Simulation summary

formula, space group, case, method, remark, result
In5PAs2Sb2, R3m, -, PET-MAD-S 1.6 (machine-learned potential), -, Voigt–Reuss–Hill shear modulus 23.28 GPa; Hill-averaged Young's modulus 60.65 GPa; elastic stiffness constant C11 85.39 GPa; elastic stiffness constant C12 34.89 GPa; elastic stiffness constant C13 31.02 GPa; elastic stiffness constant C33 97.02 GPa
gamma-lithium arsenate, -, -, PBE0@PBE, -, theoretical E_gap 6.83 eV
rhombohedral ordered Ge0.25Si0.75, "R3m, no. 160", (0001) in-plane biaxial strain of -2%, GW (G0W0@PBE), -, theoretical E_gap 0.83 eV
orthorhombic magnesium silicon arsenide (MgSiAs2), "Pna21, no. 33", -, AM05, doubtful: it includes the strain energy of another functional's geometry, ΔEf -0.28 eV atom⁻¹
hexagonal LiInC12, "P6/mmm, no. 191", -, GGA-PBEsol, -, crystallographic density Dx 2.797 g/cm^3; mean nearest-neighbour distance 1.635 Å; a-axis length 4.285 Å; unit-cell edge length c 9.928 Å; mean bond length between the In site and its 12 nearest neighbours 3.419 Å
trigonal Ga2NSb, "P3m1, no. 156", -, RPBE, -, DOS near EF (about ±0.2 eV) 0.345 states/eV per atom
In3GaSe4, P3m1, -0.75% uniaxial strain along [1-100], PBE+D3(BJ), -, harmonic average of the effective mass of holes over crystal directions 0.132 m0; strain energy per atom 0.310 meV/atom; stress along the uniaxial loading direction (positive for tension) -0.451 GPa
hexagonal tungsten phosphide (WP), "P-6m2, no. 187", -, r²SCAN, -, DOS near EF (about ±0.2 eV) 0.351 states/eV per atom; average band velocity magnitude at EF 7.222 10⁵ m/s
NbWS4, Cm, "+2.4% biaxial strain in the (100) plane, other dimensions held", PBE+D3(BJ), -, DOS near EF (about ±0.2 eV) 0.429 states/eV per atom; strain energy per atom 16.08 meV/atom; direction-averaged in-plane stress σip (positive for tension) 5.957 GPa
monoclinic BaY2Cr2O7, "C2/m, no. 12", -, r²SCAN, -, magnetic moment per atom 0.00 μ_B/atom
tungsten ditelluride (WTe2), -, "free-standing 2D crystal, +2% equibiaxial in-plane strain", GGA-PBEsol, -, lowest ω_opt(Γ) (< 0 if imaginary) 121.3 cm^-1
tetragonal Sr2HfRuO6, "P4/mmm, no. 123", -, GGA-PBEsol, not the ground state, DOS near EF (about ±0.2 eV) 0.389 states/eV per atom; degree of spin polarisation around EF 12.62 %
SnSi3O8, Immm, -, r2SCAN+D3(BJ), -, electron band mass 0.37 m0
tetragonal BaCaTi2O6, "P4/mmm, no. 123", -, GGA-PBEsol, -, average volume per atom 12.0 Å3/atom
Sn3Zn2O5, R-3m, -, GGA-PBE, -, average volume per atom 13.8 Å3/atom
ScBN2, P-6m2, -, rVV10, -, crystallographic density Dx 2.347 g/cm^3; mean nearest-neighbour distance 1.841 Å; a-axis length 3.188 Å; mean bond length between the Sc site and its 3 nearest neighbours 1.841 Å